First-principles data

Crystal, Symmetry, Functional, Remark, CH₄ dissociation barrier starting from the gas-phase molecule at the r2SCAN level [eV], r²SCAN barrier height ΔE‡ for dissociating adsorbed CH₄ [eV], Transition-state energy ETS for dissociative adsorption of CH₄ (r²SCAN) [eV]
LaNiSi₂ (131) surface, No. 63, DFT (r2SCAN), "on (131), C next to La and Ni, H to Ni", 0.77, 0.99, 0.77